clean monoclinic ZrO2(-111), reaction SiH3(NiPr2) → SiH3* + NiPr2* (dissociative adsorption), 1.33 nm² cell by r2SCAN+rVV10 (remark: not checked against measurements) => adsorption energy prior to reaction (negative values indicate binding) -1.35 eV, energy of reaction from isolated reactants to product -1.47 eV, ΔE from the isolated reactants to the product at the lowest-energy site found -1.56 eV
Si(111), with one H on each top Si atom, etch step (*Si)SiI3 + I(g) → *Si• + SiI4(g) (I• breaking the last Si-Si back bond; once the site has reacted with 2 HI), 1.15 nm² cell by r2SCAN+rVV10 (remark: not checked against measurements; without the halogen atom's spin-orbit coupling) => pre-reaction adsorption energy, negative for a bound state -0.61 eV
reaction ScCp2Cl* → ScCpCl* + (Cp)* on Al/Sc-terminated Al3Sc(111) precovered with 15.3 Al per nm², 2.03 nm² cell by harmonic transition-state theory on optB88-vdW//rev-vdW-DF2 (remark: the same calculation in rev-vdW-DF2 missed its lab check on clean surfaces' barriers; the surface itself rearranges; the layer rearranges into a higher form than its reference, and a lower one may exist; only an estimate, as no saddle converged; may be too fast, as any rise to the separated fragments isn't counted; DFT didn't follow the whole path) => log10 of the forward rate coefficient in s⁻¹ at 200 °C 0.5, log10 of the forward rate coefficient in s⁻¹ at 300 °C 2.7, log10 of the forward rate coefficient in s⁻¹ at 400 °C 4.2, log10 of the reactive sticking coefficient at 300 °C 0.0
first intermediate in the aqueous oxidation of the Si-H bond of SiH(NH2)2-H (a cluster model of hydrogen-rich nitride or polysilazane) by H2O2, 3 further explicit waters, etchant at 1 mol/L, multistep oxidation; at this point: adduct by ωB97M-V/SMD//B3LYP-D4 => Wiberg bond order between the central Si and the leaving H 0.87, IAO partial charge of the central Si 1.25 e, IAO atomic charge on the departing H atom -0.20 e, WBI(Si–O, new bond) 0.36
W at the coincidence interface of Cu(111) with two sheets of graphene, most stable site, one solute atom per 0.66 nm², matched at 12:13 surface cells, rotated by 16.1°, graphene strained by -1.5% and -1.5% by r2SCAN+rVV10 (remark: an idealized interface, with no sites tried inside the graphene) => smallest W-Cu spacing around the W solute 2.52 angstrom, net Bader charge of the W solute 0.62 e, Hirshfeld magnetic moment on the W solute atom 0.00 Bohr magnetons, Voronoi volume V_V of solute W 11.9 Å3
β-gallium sesquioxide in C2/m, vanadium substituting for Ga, on the Ga site with 6 O neighbours at a mean 2.00 Å, net spin 0 μB at charge +2 and 1 μB at charge +1, in a metastable form at charge +2 by DD-r2SCAN (remark: such values missed their lab check) => 0 K emission peak width (FWHM) for capture of a CBM electron by the +2 charge state 0.57 eV
OH on CO/Ir(211) at a precoverage of 9.1 CO/nm², 1.09 nm² cell by RPBE//rev-vdW-DF2 (remark: the same calculation in rev-vdW-DF2 missed its lab check on clean surfaces) => formation energy referenced to gas-phase H2O and H2 1.01 eV, adsorption energy difference from the bare surface (positive if weaker) 1.30 eV
CoSi2 in Fm-3m, Zn migration by the vacancy mechanism, on Si's site, paired with a vacancy of Si by PBEsol on r2SCAN geometries (remark: the same calculation in r2SCAN missed its lab check; a structure wasn't relaxed in its final electronic state; an upper bound) => activation energy of diffusion at a fixed vacancy concentration 1.30 eV